Simulation summary

HSE06 on r²SCAN+rVV10 geometries gives a substrate-free HfO₂ film with a thickness of 6 cation layers, cut parallel to the (001) plane of the polar Pca21 crystal (polar axis c, at +3% biaxial strain, with 1 × (OH⁻ added on the positive face and H⁺ added on the negative face) per 28 Å² cell) (remark: not checked against measurements; sensitive to the arrangement of H) a vacuum level offset ΔE_vac (positive polar face minus negative polar face) of 0.60 eV.
r²SCAN on r²SCAN+rVV10 geometries predicts that a substrate-free ZrO₂ film with a thickness of 8 cation layers, cut parallel to the (101) plane of the polar Pca21 crystal (polar axis c, with 3 HF taken up on each face per 37 Å² cell) (remark: not checked against measurements; it may have no barrier to the lower form; sensitive to the arrangement of H; only metastable) has a vacuum level offset ΔE_vac (positive polar face minus negative polar face) of -2.21 eV.
LDA on r²SCAN+rVV10 geometries predicts that a substrate-free Hf₀.₅Zr₀.₅O₂ film with a thickness of 4 cation layers, cut parallel to the (111) plane of the polar Pca21 crystal (polar axis c, Hf and Zr in alternate planes, with 4 H2O taken up on each face and 1 × (H⁺ taken off on the positive face and H⁺ added on the negative face) per 45 Å² cell) (remark: not checked against measurements; some molecules are loosely bound and turn easily; sensitive to the arrangement of H) has a vacuum level offset ΔE_vac (positive polar face minus negative polar face) of 0.57 eV.